DFT results

We ran AM05 on MnCoNi2 in Pmmm, No. 47 (-1% uniaxial strain along [001]) and found that its net spin moment is 0.00 Bohr magnetons per atom.